1. LiRhBi2 in Cmcm: r²SCAN density 9.41 g/cm³, energy above competing phases 96 meV/atom, cohesive energy 3.16 eV/atom, states at Fermi level 0.38 per eV per atom
2. luzonite Ga3AlAs4 in P-43m: r²SCAN density 4.88 g/cm³, energy above competing phases 3 meV/atom, cohesive energy 3.44 eV/atom
3. Ca3Pt2Cu in Pnma: r²SCAN density 6.93 g/cm³, energy above competing phases 30 meV/atom, cohesive energy 4.32 eV/atom, states at Fermi level 0.40 per eV per atom
4. Ag3BiSe4 in Cm: r²SCAN+rVV10 density 7.47 g/cm³, energy above competing phases 94 meV/atom, cohesive energy 2.98 eV/atom
5. Zr2Tc3Si4 in C2/c: r²SCAN density 7.17 g/cm³, energy above competing phases -2 meV/atom, cohesive energy 6.24 eV/atom, states at Fermi level 0.45 per eV per atom
6. AgCuSe2 in C2/m: r²SCAN density 6.62 g/cm³, energy above competing phases 13 meV/atom, cohesive energy 3.10 eV/atom, states at Fermi level 0.24 per eV per atom
7. MgSnAsP in I212121: r²SCAN+rVV10 density 3.97 g/cm³, energy above competing phases 3 meV/atom, cohesive energy 3.37 eV/atom
8. beta-NaMnO2: r²SCAN+U density 4.23 g/cm³, energy above competing phases -65 meV/atom [measured: density = 4.2 g/cm³ (β)]
9. BaPr2NiO5 in Immm: r²SCAN+U+rVV10 density 6.86 g/cm³, energy above competing phases -25 meV/atom
10. Ba3FeNb2O9 in P-3m1: r²SCAN density 6.44 g/cm³, energy above competing phases -6 meV/atom, cohesive energy 6.27 eV/atom
11. Cu2ZnSiSeS3 in Cm: r²SCAN density 4.41 g/cm³, energy above competing phases 10 meV/atom, cohesive energy 3.78 eV/atom
12. GaAsSe3 in Cmc21: rev-vdW-DF2 density 5.11 g/cm³
13. ScHf6N in C2/c: r²SCAN density 11.68 g/cm³, energy above competing phases 30 meV/atom, cohesive energy 6.44 eV/atom, states at Fermi level 0.69 per eV per atom
14. Y2Ni16Zn in R3m: r²SCAN density 8.36 g/cm³, energy above competing phases 17 meV/atom, cohesive energy 4.62 eV/atom, states at Fermi level 1.08 per eV per atom
15. Ni2Be in I4/mmm: r²SCAN density 7.57 g/cm³, energy above competing phases 30 meV/atom, cohesive energy 4.65 eV/atom, states at Fermi level 0.52 per eV per atom
16. Ni2Sn in P63/mmc: r²SCAN density 9.61 g/cm³, energy above competing phases 88 meV/atom, cohesive energy 4.25 eV/atom, states at Fermi level 0.60 per eV per atom
17. YN in F-43m: r²SCAN density 4.67 g/cm³, energy above competing phases 295 meV/atom, cohesive energy 6.12 eV/atom [measured: YN (Fm-3m): cohesive energy = 1197 kJ/mol, or 6.203 eV per atom (heats of formation); YN (phase not stated): density = 5.9 g/cm³ (theoretical density, cubic)]
18. half-Heusler ZrNiSn in F-43m: r²SCAN density 7.80 g/cm³, energy above competing phases -205 meV/atom, cohesive energy 5.26 eV/atom [measured: density = 7.81 g/cm³ (MgAgAs type, X-ray density, X-ray powder diffraction)]
19. CaVSi4O11 in Pna21: r²SCAN+U density 2.42 g/cm³, energy above competing phases 59 meV/atom
20. ZrOsAs in F-43m: r²SCAN density 10.29 g/cm³, energy above competing phases 462 meV/atom, cohesive energy 5.95 eV/atom, states at Fermi level 1.06 per eV per atom
21. Fe7Ga6 in R-3m: r²SCAN density 7.72 g/cm³, energy above competing phases 35 meV/atom, cohesive energy 3.90 eV/atom, states at Fermi level 0.39 per eV per atom
22. Co3Ga2 in P4/mmm: r²SCAN density 9.06 g/cm³, energy above competing phases 19 meV/atom, cohesive energy 4.10 eV/atom, states at Fermi level 0.52 per eV per atom
23. ZrTiPd in Amm2: r²SCAN density 7.52 g/cm³, energy above competing phases 49 meV/atom, cohesive energy 5.25 eV/atom, states at Fermi level 1.12 per eV per atom
24. ErCoGe in Pnma: r²SCAN density 9.62 g/cm³, energy above competing phases -1 meV/atom, states at Fermi level 0.39 per eV per atom